First-principles data

## C16H11Cl4CsO6 in P-1, electrons
HSE06 + spin-orbit coupling results
S (900 K, doping 1e+18 cm⁻³): -747 uV/K
S (900 K, doping 1e+19 cm⁻³): -548 uV/K
S (900 K, doping 1e+20 cm⁻³): -350 uV/K
S (900 K, doping 1e+21 cm⁻³): -149 uV/K